DFT results

Within the study of a defect (r²SCAN, against HSE06's band edges), interstitial H in Ba2ErNbO6 (I4/m) is found to have a defect formation energy (DFE) with EF at the center of the band gap, under defect-favoring growth conditions of 0.71 eV.

An interstitial H atom (H_i) in ZnScPO (R-3m) was studied in the study of a defect (r²SCAN, against HSE06's band edges), where its defect formation energy (DFE) with EF at the center of the band gap, under defect-favoring growth conditions equals 0.87 eV and its formation energy of H_i⁺ at the VBM equals 1.69 eV.

An interstitial H atom (H_i) in ordered WSe0.5S1.5 (P6_3/mmc) was studied in the study of a defect (r²SCAN+rVV10, against HSE06's band edges), where its defect formation energy (DFE) with EF at the center of the band gap, under defect-favoring growth conditions equals 2.05 eV.

An interstitial H atom (H_i) in Al6Ga5SbAs10 (Imm2) was studied in the study of a defect (r²SCAN, against HSE06's band edges), where its defect formation energy (DFE) with EF at the center of the band gap, under defect-favoring growth conditions equals 1.55 eV.

Within the study of a defect (r²SCAN, against HSE06's band edges), an interstitial H atom (H_i) in SnHg2SiP4 (I-4) is found to have a defect formation energy (DFE) with EF at the center of the band gap, under defect-favoring growth conditions of 1.03 eV.

An interstitial H atom (H_i) in Nb2ZrCl6 (P-1) was studied in the study of a defect (r²SCAN+rVV10, against HSE06's band edges), where its defect formation energy (DFE) with EF at the center of the band gap, under defect-favoring growth conditions equals 0.74 eV.

Au on Hg's site in Ag2HgSnS4 (Pmn21) was studied in the study of a defect (r²SCAN+rVV10, against HSE06's band edges), where its defect formation energy (DFE) with EF at the center of the band gap, under defect-favoring growth conditions equals 0.89 eV.

Interstitial H in Zn16S17 (C2) was studied in the study of a defect (r²SCAN, against HSE06's band edges, with one trapped carrier's self-interaction removed), where its defect formation energy (DFE) with EF at the center of the band gap, under defect-favoring growth conditions equals 1.34 eV.

Interstitial H in HgInAlSiAs4 (I-4) was studied in the study of a defect (r²SCAN, against HSE06's band edges), where its defect formation energy (DFE) with EF at the center of the band gap, under defect-favoring growth conditions equals 1.26 eV.

Interstitial Ag in CaGa2O4 (P21/c) was studied in the study of a defect (r²SCAN, against HSE06's band edges), where its defect formation energy (DFE) with EF at the center of the band gap, under defect-favoring growth conditions equals 1.07 eV and its silver interstitial defect formation energy relative to the pure element, with the Fermi level at midgap equals 1.07 eV.

Substitutional Ge on the As site (Ge_As) in As2P2S7 (P2_1/c) was studied in the study of a defect (r²SCAN+rVV10, against HSE06's band edges), where its defect formation energy (DFE) with EF at the center of the band gap, under defect-favoring growth conditions equals 0.72 eV.

Substitutional Be on the B site (Be_B) in BaB5C2N2H3 (Cm) was studied in the study of a defect (r²SCAN, against HSE06's band edges), where its defect formation energy (DFE) with EF at the center of the band gap, under defect-favoring growth conditions equals 0.95 eV.